Computed values

Task: estimate the DFT (r2SCAN) result for a FeMnB2(012) slab (P2_1/m) (top layer 2 B, then MnFe).
Answer: tensile surface stress averaged over directions 4.5 N/m

Task: estimate the hybrid DFT (HSE06) result for a niobium tetrabromide(100) slab (C2/m) (top layer Br, then Br and 2 Br, from the bulk band edges).
Answer: electron affinity 4.96 eV

Q: What does r2SCAN with HSE06 band edges give for a Ba vacancy in SrBa2O3 (Immm) (in the growth regime where the defect forms most readily)?
A: The formation energy with Fermi level at valence band top (charge 0) is 3.10 eV, the formation energy with Fermi level at valence band top (charge -1) is 3.30 eV and the formation energy with Fermi level at valence band top (charge -2) is 4.00 eV.

Task: estimate the r2SCAN with HSE06 band edges result for Sn on Bi's site in kyawthuite (BiSbO4) (C2/c).
Answer: unpaired electrons (charge +1) 0.00, unpaired electrons (charge 0) 1 and unpaired electrons (charge -1) 0.00

Task: estimate the DD-RSH-CAM result for a Ga-on-Sr antisite defect in strontium gallate (P2_1/c) (on the 4e position, fractional coordinates 0.46, 0.74, 0.15).
Answer: transition level above valence band (+1/0) 4.86 eV, transition level below conduction band (+1/0) 2.08 eV, transition level above valence band (0/-1) 5.16 eV and transition level below conduction band (0/-1) 1.78 eV

Q: What does DFT (r2SCAN) give for a Fe3Zr2Si(0001) slab (P6_3/mmc) (top layer a half layer of Si, then Zr)?
A: The outer atoms move out from slab middle (Si) is -0.08 Å.

Q: What does r2SCAN with HSE06 band edges give for an Al vacancy in theta-aluminum oxide (C2/m) (Wyckoff position 4i (0.09, 0, 0.3), at the chemical potential limit that most favours the defect)?
A: The formation energy with Fermi level in mid gap is 1.85 eV.

Task: estimate the r2SCAN+rVV10 result for a mercury(II) cyanamide(011) slab (P2_1/c) (top layer Hg, then N, C and N).
Answer: surface energy 0.51 J/m2

Q: What does r2SCAN+rVV10 with HSE06 band edges give for an In vacancy in ordered InAs0.75P0.25 (Pmm2) (1a position with (x, y, z) = (0, 0, 0)) (remark: further charges may be stable)?
A: The transition level above valence band (+1/-3) is 0.56 eV and the transition level below conduction band (+1/-3) is 0.08 eV.

Q: What does r2SCAN+rVV10 with HSE06 band edges give for substitutional N on the Se site in AlMg2AgSe4 (I-42m) (in the growth regime where the defect forms most readily) (remark: further charges may be stable)?
A: The formation energy with Fermi level at valence band top (charge 0) is 3.27 eV and the formation energy with Fermi level at valence band top (charge -1) is 4.01 eV.

Q: What does hybrid DFT (HSE06) give for a pair made of the H interstitial and a Ge vacancy in rutile germania (P4_2/mnm) (remark: the host may rearrange around v_Ge–H_i(0); v_Ge–H_i can rearrange into a lower defect)?
A: The transition level above valence band (0/-2) is 1.42 eV and the transition level below conduction band (0/-2) is 2.32 eV.

Q: What does r2SCAN+rVV10 give for a self-trapped hole in wurtzite InAs (P63mc) (remark: no self-trapped carrier was found)?
A: The trapping energy is 0.00 eV.